Computed values

crystal & space group & case & functional & remark & result \\
\hline
Si(111), with one H on each top Si atom & - & etch step (*Si)Si(OH)3 + HCl(g) → *SiH + SiCl(OH)3(g) (HCl breaking the last Si-Si back bond), 1.15 nm² cell & HSE06-D3(BJ)//r2SCAN+rVV10 & its k-points omit Γ, so the gap may be too wide & position of the slab's lowest empty electronic level after the step and loss of any gaseous product (vacuum level set to zero) -3.42 eV \\
gas-phase dissociation AsH(iPr) → As(iPr) + H & - & - & B2GP-PLYP-D3(BJ)//ωB97X-D3(BJ) & not checked against measurements & 0 K bond dissociation energy 2.84 eV \\
α-quartz SiO2 & P3221 & C on O's site next to N on O's site, charge +1, C1 symmetry, local vibrational mode: the highest of 2, mainly a stretch of N-C & r2SCAN & its lab check passed, but had no case like this & harmonic ¹⁴N → ¹⁵N isotope shift for the defect N atom -20.5 1/cm; ¹²C→¹³C isotope shift of the harmonic frequency for the defect's C atom -29.2 1/cm \\
free-standing HfO$_2$ slab (parent phase: polar orthorhombic Pca21, orientation: (101), cation layers: 8) & - & polar axis [001], adsorbed species: OH⁻ (positive face) and H⁺ (negative face), 1 each per 36 Å² & r2SCAN+rVV10 & not checked against measurements & longitudinal surface stress along the 5.01 Å edge of the surface cell (negative if compressive) 0.45 N/m; diagonal component of the surface stress tensor perpendicular to the 5.01 Å lattice vector (tension taken as positive) 5.65 N/m; absolute off-diagonal component of the surface stress tensor, with one axis along the 5.01 Å cell edge 1.51 N/m \\
removal of one fluorine atom from an isolated TiF$_2$Cl$_2$ molecule to leave TiFCl$_2$ & - & - & CCSD(T)//ωB97X-D3(BJ) & not checked against measurements; some of this molecule's thresholds have a large triples correction & 0 K bond dissociation energy 5.60 eV \\
a-In–Ga–Zn–O with cation ratio In:Ga:Zn = 2:1:1 & - & O atom (neighbours Zn at 1.97 Å (which has 4 O), In at 2.13 Å (5 O), In at 2.19 Å (5 O), In at 2.22 Å (5 O)), sample 1, generated by quenching, no defect introduced & r2SCAN & not checked against measurements; a learned potential made the glass & initial-state contribution to the O 1s binding energy shift from the average over O atoms in the defect-free film 0.51 eV \\
elementary step SiH$_3$OH* + * → SiH$_2$OH* + H* on Mo(321) & - & - & r2SCAN+rVV10//rev-vdW-DF2 & not checked against measurements & surface reaction energy ΔE, each adsorbate in its own cell -1.12 eV \\
the reaction Co(tmeda)Cl2* + SiH3* → Co(tmeda)Cl* + SiH3Cl* on Si-terminated CoSi2(111) & - & tmeda: tetramethylethylenediamine & harmonic transition-state theory on optB88-vdW//rev-vdW-DF2 & the same calculation in rev-vdW-DF2 missed its lab check on barriers; only an estimate, as no saddle converged & base-10 logarithm of the per-site forward rate constant in s⁻¹ at 200 °C and unit coverages 9.8; base-10 logarithm of the per-site forward rate constant in s⁻¹ at 300 °C and unit coverages 9.9; base-10 logarithm of the per-site forward rate constant in s⁻¹ at 400 °C and unit coverages 10.0; common logarithm of the rate constant of the back reaction in s⁻¹ per site, at 300 °C and unit coverages 10.1 \\
the aqueous reaction H2O2 + SiH(OH)(SiH3)(SnH3) → H2O + Si(OH)2(SiH3)(SnH3) & - & undissociated molecules at 1 mol/L in pure water, no explicit solvent & PBE0-D3(BJ)/SMD//B3LYP-D4 & checked against only a few measurements & free energy of reaction ΔG$_r$ (T = 25 °C) -423.5 kJ mol⁻¹ \\
baddeleyite (ZrO$_2$) & - & Te-on-O substitution (Te$_{O}$), 3-fold Zr-coordinated O site, mean distance 2.09 Å, total magnetic moment 0 μB for q = +8 and 1 μB for q = +7 & HSE06 & it has rearranged away from the named sites; one charge is never the lowest (negative U); an unsure charge correction; such values missed their lab check & relaxation energy in charge state +8, from the equilibrium geometry of charge state +7 2.14 eV; relaxation energy in charge state +7, from the equilibrium geometry of charge state +8 2.16 eV \\
reaction Rh(Me-amd)(CO)2* → Rh(CH3NC(CH3)NCH2)(CO)2* + H* on Al/Rh-terminated RhAl(110) & - & Me-amd: N,N'-dimethylacetamidinate & r2SCAN+rVV10//rev-vdW-DF2 & the same calculation in rev-vdW-DF2 missed its lab check & activation energy from the adsorbed reactant 0.92 eV; E$_a$,app (from the gas-phase reactant) -2.50 eV \\
a-In–Ga–Zn–O with cation ratio In:Ga:Zn = 4:1:1 & - & O atom (bonded to 4 In; 3.77 Å from the defect) at an O vacancy (charge +2; the missing O was bonded to 4 In; nearest metals In at 2.3 Å, In at 2.3 Å, In at 2.5 Å, In at 2.6 Å and Ga at 3.7 Å) & r2SCAN & such values missed their lab check; a learned potential made the glass & ¹⁷O QCC (C_Q) -0.87 MHz; asymmetry parameter η of the electric field gradient tensor 0.42 \\
zinc-blende GaSb & F-43m & Na on Ga's site & r2SCAN+rVV10 with HSE06 band edges & a further charge may be stable & upper limit of the stable charge-state range 0.00 e; lowest stable charge state -2 e \\
adatom of aluminum on the Al-terminated (111) facet of OsAl in the CsCl structure & - & bulk-truncated surface, most stable termination & PBEsol & not checked against measurements; this ideal face wouldn't be stable in equilibrium & E$_f$,eff (300 °C, stoichiometric bulk reference) -0.91 eV \\
monoclinic (P21/c) phase of ZrO$_2$ doped with Ge at 6.25% of cation sites in a planar arrangement filling adjacent cation layers in sequence, perpendicular to the polar phase's c axis & - & σ = 0, Zr$_{30}$Ge$_2$O$_{64}$ supercell & r2SCAN+rVV10 & - & direction-averaged clamped-strain static permittivity 19.7; smallest principal component of the clamped static dielectric tensor 16.5; middle eigenvalue of the static dielectric tensor at fixed strain 20.1; greatest principal value of the static relative permittivity tensor at zero strain change 22.5 \\
La2Zn5Sn & Cmcm & r2SCAN structure, axes a < c < b & PBEsol + Boltzmann transport with a constant mean free path & not checked against measurements & transverse Lorentz-force magnetoresistance Δρ/ρ (mean over three axes, B × MFP = 100 T nm) 3.5 %; transverse Lorentz-force magnetoresistance Δρ/ρ (mean over three axes, B × MFP = 1000 T nm) 78 %; three-axis-averaged longitudinal orbital magnetoresistance at Bλ = 100 T·nm 1.8 %; three-axis-averaged longitudinal orbital magnetoresistance at Bλ = 1000 T·nm 30 % \\